First-principles data

According to PBE, Pb$_2$NbSnO$_6$ [P4/mmm] (2.5 GPa) has a density of states N(E) averaged over approximately E$_F$ ± 0.2 eV of 0.340 states/eV per atom.